First-principles data

| Crystal | Space group | System | Theory | Remark | Conductivity relative to bulk at the same constant relaxation time |
|---|---|---|---|---|---|
| cobalt aluminide | Pm-3m | suspended (111)-oriented film, 0.41 nm in thickness,, 5 atomic layers, both faces Al-terminated, 300 K, current along [10-1] | RPBE on rescaled PBEsol geometries | not checked against measurements | 1.01 |